DFT results

- Rh(acac)3 adsorbed on Rh(111) precovered with 3.2 C2H5 per nm², 1.57 nm² cell, acac: acetylacetonate: r²SCAN+rVV10//rev-vdW-DF2 (remark: the same calculation in rev-vdW-DF2 missed its lab check on clean surfaces; the slab's lower magnetic state isn't used) E_ads (negative if bound) -2.49 eV, coverage-induced change in adsorption energy from the clean surface (positive if weaker) 0.78 eV
- C5H5N/bare InAs(110), adsorbed as the whole molecule, 0.64 per square nanometre: r²SCAN+rVV10 (remark: this method missed its lab check) adsorption energy E_ads (negative = exothermic) -1.25 eV
- CoCp(CO)2 adsorbed on hydroxylated monoclinic HfO2(001), with 7.6 bridging OH per nm², adsorbed as the whole molecule, 0.95 per square nanometre: rev-vdW-DF2//r²SCAN+rVV10 (remark: not checked against measurements) adsorption energy E_ads (negative = exothermic) -0.67 eV
- AlCl3 adsorbed on Ir(111) precovered with 4.8 AlCl per nm², 1.03 nm² cell: r²SCAN+rVV10//rev-vdW-DF2 (remark: the same calculation in rev-vdW-DF2 missed its lab check on clean surfaces; an adsorbed state may be short-lived) E_ads (negative if bound) -2.39 eV, coverage-induced change in adsorption energy from the clean surface (positive if weaker) 0.07 eV
- SiMe3Cl adsorbed on α-quartz SiO2(10-10) with 7.6 vicinal silanols per nm², coverage 0.76 per nm², intact: rev-vdW-DF2//r²SCAN+rVV10 (remark: the same calculation in r2SCAN+rVV10 missed its lab check) adsorption energy E_ads (negative = exothermic) -0.39 eV
- aniline adsorbed on bare diamond(100), with symmetric dimers (2×1), adsorbed as the whole molecule, 0.99 per square nanometre: RPBE-D3//r²SCAN+rVV10 (remark: the same calculation in r2SCAN+rVV10 missed its lab check) adsorption energy E_ads (negative = exothermic) -5.27 eV
- AlH(CH3)2 adsorbed on Al-terminated RuAl(100) precovered with 2.5 Me-amd per nm², 1.61 nm² cell, Me-amd: N,N'-dimethylacetamidinate: RPBE//rev-vdW-DF2 (remark: the same calculation in rev-vdW-DF2 missed its lab check on clean surfaces) E_ads (negative if bound) -0.18 eV
- Mo(PhEt)2 adsorbed on Mo(110) precovered with 0.6 PhEt per nm², 1.75 nm² cell, PhEt: ethylbenzene: RPBE//rev-vdW-DF2 (remark: the same calculation in rev-vdW-DF2 missed its lab check on clean surfaces) E_ads (negative if bound) 0.45 eV, coverage-induced change in adsorption energy from the clean surface (positive if weaker) 0.24 eV
- H2 adsorbed on the H-precovered Al-terminated θ-CuAl2(001) surface (21.9 H atoms/nm²), 1.46 nm² surface supercell: RPBE//rev-vdW-DF2 (remark: the same calculation in rev-vdW-DF2 missed its lab check on clean surfaces; a stray imaginary mode, so a lower structure may lie near) E_ads (negative if bound) 0.01 eV, coverage-induced change in adsorption energy from the clean surface (positive if weaker) 0.00 eV
- EtCpH adsorbed on Al-terminated NiAl(100), EtCpH: 1-ethylcyclopentadiene: rev-vdW-DF2 (remark: this method missed its lab check) E_ads (negative if bound) -2.72 eV, formation energy relative to CH4(g) and H2(g) 4.38 eV
- Ru(C2H5)Cp(CO)2 adsorbed on Ru(10-15) precovered with 1.8 (Cp) per nm², 1.69 nm² cell: RPBE//rev-vdW-DF2 (remark: the same calculation in rev-vdW-DF2 missed its lab check on clean surfaces) E_ads (negative if bound) -0.55 eV
- acetic acid adsorbed on bare amorphous Al2O3, adsorbed as the whole molecule, 0.90 per square nanometre: rev-vdW-DF2//r²SCAN+rVV10 (remark: not checked against measurements; one small patch, and a learned potential made the glass; at best metastable, as a reacted form is lower in r2SCAN+rVV10) adsorption energy E_ads (negative = exothermic) -1.76 eV